r²SCAN+rVV10 gives Cd3MnSe4 in P3m1 a density of 5.35 g/cm³, an energy above competing phases of 14 meV/atom and a cohesive energy of 3.05 eV/atom.

GGA-PBEsol gives La2Ni2I in P21/m a resistivity at 300 K of 118.6 μΩ cm.

PBEsol with the coupling to phonons predicts that SrPtGe in P2_13, #198 has a Sommerfeld coefficient γ of 1.62 mJ/(mol K²).

r2SCAN meta-GGA predicts that Cs3TlF6 in P2_1/c, #14 has a density of 5.05 g/cm³, an energy above competing phases of -15 meV/atom and a cohesive energy of 3.59 eV/atom.